Calculated properties

HSE06 on r²SCAN geometries run on SiC (P6₃mc), single Shockley stacking fault (1SSF) (2,4) on the (0001) plane, 6H polytype, Zhdanov symbol read towards the Si-terminated face, fault-fault separation of 45 Å finished: theoretical bandgap narrowing = 0.173 eV, VBM shift relative to the perfect crystal = 0.011 eV, conduction band offset relative to the perfect crystal (positive upward) = -0.162 eV, theoretical band gap of the unfaulted crystal = 2.913 eV
TASK on r²SCAN geometries run on InSb (F4̄3m), ISF lying in the (111) plane, compressed by 3% perpendicular to the plane, with the work term for that constant stress included, periodic images 51 Å apart (remark: not checked against measurements; a shift away from the gap comes only from the repetition) finished: theoretical bandgap narrowing = -0.009 eV, VBM shift relative to the perfect crystal = -0.003 eV, conduction band offset relative to the perfect crystal (positive upward) = 0.007 eV
DFT-r2SCAN run on BN (F-43m), extrinsic stacking fault on (111), repeated every 52 Å (remark: not checked against measurements; a shift away from the gap comes only from the repetition) finished: theoretical bandgap narrowing = -0.004 eV, VBM shift relative to the perfect crystal = 0.030 eV, conduction band offset relative to the perfect crystal (positive upward) = 0.034 eV
HSE06 on r²SCAN geometries run on CdSe (F4̄3m), three-layer (111) twin lamella, two interfaces together, periodic repeat of 53 Å (remark: not checked against measurements; a shift away from the gap comes only from the repetition) finished: theoretical bandgap narrowing = -0.006 eV, VBM shift relative to the perfect crystal = 0.002 eV, conduction band offset relative to the perfect crystal (positive upward) = 0.008 eV
HSE06 on r²SCAN geometries run on Si (Fd3̄m), three-layer (111) twin lamella, two interfaces together, periodic repeat of 57 Å (remark: not checked against measurements; a shift away from the gap comes only from the repetition) finished: theoretical bandgap narrowing = 0.014 eV, VBM shift relative to the perfect crystal = 0.044 eV, conduction band offset relative to the perfect crystal (positive upward) = 0.030 eV
TASK on r²SCAN geometries run on InAs (F4̄3m), (110) antiphase boundary, after in-plane translation away from the ideal configuration, under 2% in-plane biaxial compression, one fault every 30 Å (remark: not checked against measurements) finished: theoretical bandgap narrowing = 0.276 eV, VBM shift relative to the perfect crystal = 0.217 eV, conduction band offset relative to the perfect crystal (positive upward) = -0.058 eV
DFT-r2SCAN run on AlP (F4̄3m), (111) ESF, image separation of 51 Å (remark: not checked against measurements; a shift away from the gap comes only from the repetition) finished: theoretical bandgap narrowing = -0.015 eV, VBM shift relative to the perfect crystal = 0.020 eV, conduction band offset relative to the perfect crystal (positive upward) = 0.035 eV
HSE06 on r²SCAN geometries run on GaN (P63mc), I2 stacking fault on (0001), repeated every 52 Å (remark: may be wrong, to judge by measurements) finished: theoretical bandgap narrowing = 0.076 eV, VBM shift relative to the perfect crystal = 0.039 eV, conduction band offset relative to the perfect crystal (positive upward) = -0.037 eV
HSE06 on r²SCAN geometries run on GaP (F4̄3m), (110) antiphase boundary, translation state displaced in-plane from the ideal structure, recurring with a period of 29 Å (remark: not checked against measurements) finished: theoretical bandgap narrowing = 0.560 eV, VBM shift relative to the perfect crystal = 0.434 eV, conduction band offset relative to the perfect crystal (positive upward) = -0.126 eV, theoretical band gap of the unfaulted crystal = 2.258 eV
TASK on r²SCAN geometries run on ZnO (P6₃mc), (101̄0) IDB*, stretched by 3% perpendicular to the plane, with the work term for that constant stress included, periodic images 32 Å apart (remark: not checked against measurements; a shift away from the gap comes only from the repetition) finished: theoretical bandgap narrowing = 0.010 eV, VBM shift relative to the perfect crystal = 0.023 eV, conduction band offset relative to the perfect crystal (positive upward) = 0.013 eV
TASK on r²SCAN geometries run on InN (P6₃mc), (101̄0) IDB*, 2% in-plane biaxial tension (strain), periodic images 30 Å apart (remark: not checked against measurements; a shift away from the gap comes only from the repetition) finished: theoretical bandgap narrowing = -0.019 eV, VBM shift relative to the perfect crystal = 0.005 eV, conduction band offset relative to the perfect crystal (positive upward) = 0.023 eV
HSE06 on r²SCAN geometries run on InP (P6₃mc), (112̄0) IDB*, image separation of 30 Å (remark: not checked against measurements; a shift away from the gap comes only from the repetition) finished: theoretical bandgap narrowing = -0.033 eV, VBM shift relative to the perfect crystal = -0.007 eV, conduction band offset relative to the perfect crystal (positive upward) = 0.026 eV
HSE06 on r²SCAN geometries run on GaSb (F4̄3m), CTB on (111), rotational twin, 2% biaxial compressive strain in-plane, periodic images 36 Å apart (remark: not checked against measurements; a shift away from the gap comes only from the repetition) finished: theoretical bandgap narrowing = -0.008 eV, VBM shift relative to the perfect crystal = 0.013 eV, conduction band offset relative to the perfect crystal (positive upward) = 0.021 eV
DFT-r2SCAN run on BeTe (F4̄3m), four-layer ABAB-stacked (hexagonal) inclusion on (111), two interfaces together, periodic repeat of 52 Å (remark: not checked against measurements; a shift away from the gap comes only from the repetition) finished: theoretical bandgap narrowing = 0.001 eV, VBM shift relative to the perfect crystal = 0.042 eV, conduction band offset relative to the perfect crystal (positive upward) = 0.040 eV
DFT-r2SCAN run on AlSb (F4̄3m), shifted (110) antiphase boundary, translation state displaced in-plane from the ideal structure, recurring with a period of 31 Å (remark: not checked against measurements) finished: theoretical bandgap narrowing = 0.306 eV, VBM shift relative to the perfect crystal = 0.190 eV, conduction band offset relative to the perfect crystal (positive upward) = -0.116 eV
TASK on r²SCAN geometries run on C (Fd3̄m), CTB on (111), compressed by 3% perpendicular to the plane, with the work term for that constant stress included, periodic images 36 Å apart (remark: not checked against measurements; a shift away from the gap comes only from the repetition) finished: theoretical bandgap narrowing = -0.055 eV, VBM shift relative to the perfect crystal = -0.017 eV, conduction band offset relative to the perfect crystal (positive upward) = 0.038 eV
HSE06 on r²SCAN geometries run on AlN (F-43m), inclusion of four hexagonally stacked layers on (111), both faces together, repeated every 55 Å (remark: not checked against measurements) finished: theoretical bandgap narrowing = 0.414 eV, VBM shift relative to the perfect crystal = 0.294 eV, conduction band offset relative to the perfect crystal (positive upward) = -0.121 eV, theoretical band gap of the unfaulted crystal = 4.544 eV
DFT-r2SCAN run on Ge (Fd-3m), extrinsic stacking fault on (111), repeated every 52 Å (remark: not checked against measurements; a shift away from the gap comes only from the repetition) finished: theoretical bandgap narrowing = 0.026 eV, VBM shift relative to the perfect crystal = 0.036 eV, conduction band offset relative to the perfect crystal (positive upward) = 0.011 eV
TASK on r²SCAN geometries run on ZnTe (F4̄3m), ISF lying in the (111) plane, 2% in-plane biaxial compression, periodic images 50 Å apart (remark: not checked against measurements; a shift away from the gap comes only from the repetition) finished: theoretical bandgap narrowing = 0.001 eV, VBM shift relative to the perfect crystal = 0.006 eV, conduction band offset relative to the perfect crystal (positive upward) = 0.006 eV
TASK on r²SCAN geometries run on BeSe (F4̄3m), three-layer (111) twin lamella, two interfaces together, periodic repeat of 54 Å (remark: not checked against measurements; a shift away from the gap comes only from the repetition) finished: theoretical bandgap narrowing = -0.030 eV, VBM shift relative to the perfect crystal = 0.012 eV, conduction band offset relative to the perfect crystal (positive upward) = 0.043 eV
TASK on r²SCAN geometries run on BeO (P6₃mc), growth-type intrinsic stacking fault (I1) on (0001), image separation of 50 Å (remark: not checked against measurements) finished: theoretical bandgap narrowing = 0.025 eV, VBM shift relative to the perfect crystal = 0.007 eV, conduction band offset relative to the perfect crystal (positive upward) = -0.018 eV
TASK on r²SCAN geometries run on CdS (P6₃mc), (0001) ESF, image separation of 51 Å (remark: not checked against measurements) finished: theoretical bandgap narrowing = 0.054 eV, VBM shift relative to the perfect crystal = 0.018 eV, conduction band offset relative to the perfect crystal (positive upward) = -0.036 eV
DFT-r2SCAN run on CdTe (F4̄3m), (111) ESF, image separation of 49 Å (remark: not checked against measurements; a shift away from the gap comes only from the repetition) finished: theoretical bandgap narrowing = -0.005 eV, VBM shift relative to the perfect crystal = 0.004 eV, conduction band offset relative to the perfect crystal (positive upward) = 0.008 eV
TASK on r²SCAN geometries run on ZnSe (F4̄3m), four-layer ABAB-stacked (hexagonal) inclusion on (111), two interfaces together, periodic repeat of 52 Å (remark: not checked against measurements; a shift away from the gap comes only from the repetition) finished: theoretical bandgap narrowing = -0.007 eV, VBM shift relative to the perfect crystal = 0.011 eV, conduction band offset relative to the perfect crystal (positive upward) = 0.018 eV